Calculated properties

With DD-r2SCANH, we obtain for MgBeSn2P2As2 (space group P1) (+2% biaxial strain in the (001) plane) a calculated band gap of 1.5 eV.
With r2SCAN, we obtain for monoclinic IrRhAl4 (space group C2/m, #12) a mean atomic volume of 14 Å^3/atom.
Calculations on Ag3TeO4F (space group P-43m) with rSCAN yield a heat of formation of -0.7 eV per atom.
Calculations on AuAsO4 (space group C2/c) with PBEsol (remark: doubtful: it relaxed to a cell whose proportions differ from the given one's by over 8%) yield a ΘD (elastic) of 195.2 K.
With WC, we obtain for ZrRuCoSi2 (space group I-4m2) a calculated band gap of 0.0 eV.
Calculations on monoclinic In3GaN4 (space group Pm, #6) with r2SCAN yield a mass per unit volume of 6.749 g/cc, an average nearest-neighbor distance ⟨dNN⟩ of 2.052 angstrom, an a-axis lattice constant of 5.591 angstrom, a cell parameter along the b axis of 3.447 angstrom, a lattice parameter c of 6.004 angstrom and a lattice parameter β (conventional cell) of 90.09 deg.
Calculations on MgHfRhGa (space group F-43m) with LDA yield a calculated band gap of 0.0 eV.
Calculations on wurtzite CdS (space group P63mc) (+2% uniaxial strain along [11-20], other dimensions held) with Stillinger-Weber (force field) yield a ΔE vs. the undeformed cell of 3.578 meV/atom and a stress along the uniaxial loading direction (positive for tension) of 2.282 GPa.